Computed values

Al4P2AsSb (space group No. 160), point defect Te_Sb, site fraction 1/4 by r2SCAN+D3(BJ)-ATM => computed largest energy gap near the Fermi level 0.865 eV, computed E_gap (HOMO-LUMO) 0.000 eV
K4ZnPAs (space group R3m) by HSE06@PBE => computed largest energy gap near the Fermi level 1.464 eV, computed E_gap (HOMO-LUMO) 1.464 eV
PbSiC2 (space group P-4m2), neutral Pb-on-Si antisite, 32-atom cell by PBE+D3 => computed largest energy gap near the Fermi level 0.900 eV, computed E_gap (HOMO-LUMO) 0.900 eV
SnGe2SiO8 (space group No. 47) by HSE06@PBE => computed largest energy gap near the Fermi level 2.968 eV, computed E_gap (HOMO-LUMO) 2.968 eV
CdZn5S3Se3 (space group No. 156), neutral point defect V_Zn (site 3 of 5), calculated in a cell of 36 atoms by DFT (PBEsol) => computed largest energy gap near the Fermi level 1.137 eV, computed E_gap (HOMO-LUMO) 0.000 eV
In2GeSiO7 (space group No. 8), point defect Ga_In, site fraction 1/8 by HSE03 => computed largest energy gap near the Fermi level 3.753 eV, computed E_gap (HOMO-LUMO) 3.753 eV
WMoO6 (space group P4/n) by PBE0 => computed largest energy gap near the Fermi level 2.625 eV, computed E_gap (HOMO-LUMO) 2.625 eV
Mo2SSe3 (space group P3m1), neutral S-on-Se antisite (site 1 of 3), 24-atom cell by DFT-LDA => computed largest energy gap near the Fermi level 0.642 eV, computed E_gap (HOMO-LUMO) 0.642 eV